Calculated properties

crystal, symmetry, system, method, remark, result, expt.
trigonal GeSSe, No. 156, "nanosheet, 3-layer-thick film", LAK, -, theoretical energy gap 0.3 eV, -
orthorhombic ordered Ga0.5Al0.5P, No. 26, -, DFT-r2SCAN, -, volume 20 Å³/atom, -
indium metal, -, "slab model of the (110) surface, t ≈ 10 Å, outermost In atoms replaced with Ag", DFT-PBEsol, -, work function 4.3 eV, -
hexagonal MnFe3(11-20) surface, No. 187, slab thickness = 4.9 Å, DFT-PBEsol, "doubtful: the cells may differ in a second way, such as a distortion that only some of them made, so their differences needn't come from the stated change", nearest-neighbor distance averaged over all atoms 2.308 Å; z_max − z_min of the slab's atomic positions 3.479 Å; minimum interatomic distance 2.303 Å, -
monoclinic MoReS4, No. 8, "nanosheet, 2-layer-thick film", MS2, -, electronic density of states near the Fermi level (within about 0.2 eV) 0.449 states/eV per atom, -
orthorhombic Ga2AlAs3(1 0 0) surface, No. 44, slab thickness = 6.1 Å, rSCAN, -, IP 5.5 eV, -
diamond-cubic germanium, -, -, r²SCAN0, -, theoretical largest gap near E_F 1.327 eV; theoretical occupied-unoccupied gap 1.327 eV, -
In5GaAl3Sb3As6, P31m, -, DFT-PBEsol, -, calculated density 5.116 g/cm³; nearest-neighbor distance averaged over all atoms 2.573 Å; a 7.405 Å; c-axis lattice parameter 10.52 Å; average distance d_avg from Ga to the 4 nearest atoms 2.558 Å; average distance d_avg from In to the 4 nearest atoms 2.663 Å, -
trigonal Zn2PBr, No. 156, -, PBE+D3(BJ), -, volume 23 Å³/atom, -
monoclinic Ga2Al2GeO8(0 0 1) surface, No. 12, slab thickness = 22.9 Å, DFT-PBEsol, -, nearest-neighbor distance averaged over all atoms 1.832 Å; z_max − z_min of the slab's atomic positions 22.23 Å; minimum interatomic distance 1.743 Å, -
trigonal zinc monosulfide, No. 156, "point defect Se_S, 1 in every 18 substituted", PBE0@PBE, -, theoretical largest gap near E_F 3.867 eV; theoretical occupied-unoccupied gap 3.867 eV, "undoped ZnS (zincblende, F-43m): band gap = 3.66 eV (300 K, direct)"
trigonal K2Sb2HfS6, No. 147, -, B3LYP+D3(BJ), -, theoretical energy gap 3.0 eV, -
tetragonal BaCr2As2, No. 139, -, DFT-PBEsol, not the ground state, magnetization M 0.9 Bohr magnetons per atom, -
zinc blende aluminium antimonide(1 1 0) surface, -, slab thickness = 6.5 Å, RPBE, doubtful: it includes the strain energy of another functional's geometry, surface energy per unit area 0.5 J/m², -
δ′-NbN, P63/mmc, "(10-10) surface, 5.1 Å film", DFT (LDA), -, surface energy per unit area 2.7 J/m², -
orthorhombic Ba2Sn(0 1 0) surface, No. 62, slab thickness = 11.1 Å, WC, -, theoretical smallest valence-to-conduction band gap at the same k-point 0.264 eV, -